DFT results

r2SCAN gives the (110) facet of ZrCo4Zn in No. 216 (top layer a half layer of Co, then ZrCo2Zn) a γ_surf of 2.26 J m⁻². r2SCAN gives the (101) facet of DyPd2Si2 in No. 139 (top layer a half layer of Dy, then Pd) a γ_surf of 1.67 J m⁻². r2SCAN gives the (010) facet of calcium metaniobate (CaNb2O6) in No. 12 (top layer CaNb2O6, then CaNb2O6) a γ_surf of 1.02 J m⁻². r²SCAN+rVV10 predicts that the (0001) facet of La3MgBi5 in No. 193 (top layer a half layer of MgBi2, then La3Bi3) has a γ_surf of 0.71 J m⁻². r²SCAN+U gives the (110) facet of nickel chromate (NiCrO4) in No. 63 (top layer O, then Cr and 2 O) a γ_surf of 0.87 J m⁻². r2SCAN predicts that the (110) facet of triiron nitride (Fe3N) in No. 20 (top layer Fe, then FeN) has a γ_surf of 1.65 J m⁻². r2SCAN gives the (100) facet of BiAlS2 in No. 15 (top layer a half layer of Bi, then S) a γ_surf of 0.52 J m⁻². r2SCAN predicts that the (103) facet of SrCo2Ge2 in No. 139 (top layer Co, then Ge) has a γ_surf of 1.01 J m⁻².